Simulation summary

| Crystal | Space group | System | Theory | Remark | Result |
|---|---|---|---|---|---|
| monoclinic HfO2 | P21/c | W(i), μ_tot(q = +1) = 1 μB, μ_tot(q = 0) = 0 μB | HISS | the spin is unsure; such values missed their lab check | vertical emission energy if radiative (electron capture at charge +1) 0.46 eV; vertical photoionization energy (electron release from charge 0) 2.25 eV |
| Si | - | Au(Si)–Li(i), μ_tot(q = 0) = 2 μB, μ_tot(q = -1) = 1 μB | DD-r2SCAN | the spin is unsure; such values missed their lab check | vertical emission energy if radiative (electron capture at charge 0) 0.31 eV; vertical photoionization energy (electron release from charge -1) 0.52 eV; vertical emission energy if radiative (hole capture at charge -1) 0.63 eV; vertical photoionization energy (hole release from charge 0) 0.84 eV |